Calculated properties

Hf$_3$Cu$_2$ (I4/mmm) | r2SCAN meta-GGA | V$_{zz}$(Cu): 0.26 ×10²¹ V/m² | Cu-site field-gradient asymmetry parameter: 0.00 | absolute value of eQV_zz/h at the copper nucleus: 1.40 MHz | max. NQR freq. (Cu): 0.700 MHz
Hf3Cu4Sn2 (P-62m) | r2SCAN meta-GGA | plasma energy ħω_p: 1.93 eV | rms electron group velocity at E$_F$: 2.59 ×10⁵ m/s | figure of merit ρ$_{0λ}$: 38.1 ×10⁻¹⁶ Ω m² | minimum plasma energy ħω_p: 1.79 eV | maximum plasma frequency: 2.18 eV | resistivity scaling figure of merit ρλ for the best axis: 30.1 ×10⁻¹⁶ Ω m²
SrCa$_2$MgNi (P4/mmm) | r2SCAN meta-GGA | hyperbolic bandwidth: 0.00 eV | ⟨ε$_2$^inter⟩ (800–2500 nm): 26
LaPdPtIn$_2$ (P4/nmm) | r2SCAN meta-GGA | crystal density: 9.74 g cm⁻³